bare AlN(10-10), surface Al atom (bonded to 3 N, and to Cl of the adsorbate; level with the adsorbate-free surface's top heavy atom) beside reacted SiHCl3 (split into Cl2HSi (on Al and N) and Cl (on Al)), coverage 1.08 per nm² by r²SCAN+rVV10 (remark: other products may be lower) → shortest Al–N bond 1.85 angstrom, longest Al-N bond distance 1.98 angstrom, bond length between surface Al and adsorbate Cl 2.16 angstrom